First-principles data

crystal, case, functional, remark, "free-surface segregation energy, ΔE_seg^FS, relative to substitutional solute in bulk Cu, with the solute where cleavage leaves it (negative = segregation favored) [eV]"
Bi impurity at the Σ9 (221)[1-10] symmetric tilt grain boundary in face-centered cubic Cu, A = 0.77 nm² per solute, r2SCAN, not checked against measurements, -2.73